compound; space group; system; functional; remark; result
tetragonal TiNbC2; P4/mmm; Ti_Nb^0, periodic cell with 32 atoms; PBEsol; -; N(E) within ~0.4 eV of E_F 0.297 states/eV per atom
tetragonal LuNi2B2C; I4/mmm; Al_Ni, dopant: Al, 25%; PBE; -; N(E) within ~0.4 eV of E_F 0.350 states/eV per atom
TaWS2Se2; P3m1; neutral F interstitial, 24-atom cell; PBE+D3(BJ); doubtful; N(E) within ~0.4 eV of E_F 0.337 states/eV per atom
monoclinic Co2PtNiSi4; Pm; Al_Si (site 1 of 4), dopant: Al, 6.25%; r²SCAN; -; N(E) within ~0.4 eV of E_F 0.247 states/eV per atom
Si5C4Ge; Cm; neutral Ge interstitial, 30-atom cell; PBEsol; doubtful: the average over energy may be far from the value at the Fermi level itself, and can even change the other way; N(E) within ~0.4 eV of E_F 0.104 states/eV per atom
tetragonal Ba2TiRuO6; P4/mmm; H_O (next to 1 Ru and 1 Ti), dopant: H, 16.7%; PBEsol; -; "N(E) within ~0.4 eV of E_F 0.292 states/eV per atom; spin polarisation near the Fermi level -7.50 %; total spin moment per cell 0.405 μ_B; maximum local spin moment 0.283 μ_B"
hexagonal Mn3Co3AsP2; P-62m; -; LDA; -; "N(E) within ~0.4 eV of E_F 0.735 states/eV per atom; spin polarisation near the Fermi level -25.38 %; maximum local spin moment 2.660 μ_B"
orthorhombic ZrPtSi2; Pmma; Zr_Pt^0, periodic cell with 32 atoms; PBE; -; N(E) within ~0.4 eV of E_F 0.475 states/eV per atom
monoclinic ordered W0.6Mo0.4N; Cm; V_W^0 (site 3 of 3), periodic cell with 30 atoms; PBEsol; -; N(E) within ~0.4 eV of E_F 0.444 states/eV per atom
Li2AgIn; F-43m; neutral Li-on-In antisite, 32-atom cell; PBEsol; -; N(E) within ~0.4 eV of E_F 0.316 states/eV per atom
trigonal ZnAl2; P-3m1; Si_Al (next to 12 Al), sublattice concentration 1/16; LDA; -; N(E) within ~0.4 eV of E_F 0.361 states/eV per atom
TaWSSe3; P3m1; -; LDA; doubtful; N(E) within ~0.4 eV of E_F 0.367 states/eV per atom
full-Heusler VCo2Sn; -; -; r²SCAN; -; "N(E) within ~0.4 eV of E_F 0.631 states/eV per atom; spin polarisation near the Fermi level 96.22 %; maximum local spin moment 1.191 μ_B"
tetragonal CaMgHf2P4; P4/mmm; Mg_Hf^0, periodic cell with 64 atoms; PBE; -; N(E) within ~0.4 eV of E_F 0.293 states/eV per atom
marcasite FeTe2; Pnnm; Bi substituting for Te, 1 in 16; PBEsol; -; N(E) within ~0.4 eV of E_F 0.389 states/eV per atom
orthorhombic Fe2Ni; Immm; V_Fe^0, periodic cell with 27 atoms; PBEsol; -; "N(E) within ~0.4 eV of E_F 1.022 states/eV per atom; spin polarisation near the Fermi level -40.18 %; total spin moment per cell 50.19 μ_B; maximum local spin moment 2.665 μ_B"
trigonal HfZr2N3; P-3m1; Hf_Zr^0 (site 2 of 2), periodic cell with 36 atoms; r²SCAN+rVV10; -; N(E) within ~0.4 eV of E_F 0.251 states/eV per atom
Hf2Ti2AlN3; P63/mmc; -; SCAN; -; N(E) within ~0.4 eV of E_F 0.264 states/eV per atom
tetragonal ordered NaIn0.5Al0.5; I-4m2; -; PBE; -; N(E) within ~0.4 eV of E_F 0.202 states/eV per atom
Mn3Co2IrGe6; Cmmm; -; r²SCAN; -; "N(E) within ~0.4 eV of E_F 0.472 states/eV per atom; spin polarisation near the Fermi level -15.32 %; maximum local spin moment 2.432 μ_B"
triclinic W6Re; P-1; Mo_Re, sublattice concentration 1/4; LDA; -; N(E) within ~0.4 eV of E_F 0.600 states/eV per atom
monoclinic ThPd4Al8; C2/m; Ag_Pd, sublattice concentration 1/8; r²SCAN; -; N(E) within ~0.4 eV of E_F 0.306 states/eV per atom
NaCl-type AlAs; -; Si_As, sublattice concentration 1/27; PBEsol; doubtful; N(E) within ~0.4 eV of E_F 0.335 states/eV per atom
rhombohedral HfTiCO; R3m; Ti_Hf^0, periodic cell with 28 atoms; PBEsol; -; N(E) within ~0.4 eV of E_F 0.369 states/eV per atom